GW (G0W0@PBEsol) gives AlB4N3As2 in Cm a computed lowest direct band-gap energy E_dir of 2.008 eV.
DFT (PBEsol) gives InAlO3 in I4/mcm a me* of 0.22 m_0.
MACE-MPA-0 (machine-learned potential) predicts that Mn2Ni3Au3 in #115 has a bulk modulus of 148 GPa.
DFT (PBE) predicts that InP (biaxially strained by +2% in the (001) plane) has an E_strained − E_unstrained of 5.357 meV atom⁻¹ and a mean in-plane stress (negative in compression) of 1.584 GPa.
r2SCAN meta-GGA gives MgCd2S2Se in #156 (remark: doubtful: it includes the strain energy of another functional's geometry) a formation energy of -1.0 eV/atom.
DFT-LDA predicts that Na3AsTe4 in #121 (at 3 GPa) has a mass density of 5.392 g/cm^3, a mean distance to the closest neighbouring atom of 2.770 angstrom and an average first-shell bond length around the Te site of 2.602 angstrom.
Stillinger-Weber (force field) predicts that CdHgZnSe3 in #44 has a Hill shear modulus of 25.11 GPa and a polycrystalline Young's modulus (Hill) of 65.63 GPa.
PET-OMat-S (machine-learned potential) gives In3P2Sb in #44 an average volume per atom of 29 Å³/atom.
DFT (PBEsol) gives AuAg3In2 in #187 (biaxially strained by +3.6% in the (0001) plane) an average volume per atom of 19 Å³/atom.
Experimentally, Mo3Pt (Pm-3n) has a band gap of 0 eV (A15, a metal, no gap). DFT (PBEsol) gives Cr3Si-type Mo3Pt a computed band gap of 0.0 eV.
PET-OMAD-S+D3(BJ) (machine-learned potential) gives BiSbTe3 in #160 a Hill shear modulus of 19.79 GPa, a polycrystalline Young's modulus (Hill) of 51.70 GPa, a C11 of 70.02 GPa, a C12 of 23.81 GPa, a C13 of 38.28 GPa and a C33 of 59.97 GPa.
DFT (PBEsol) gives SnPbGe2 in #160 a formation energy of 0.2 eV/atom.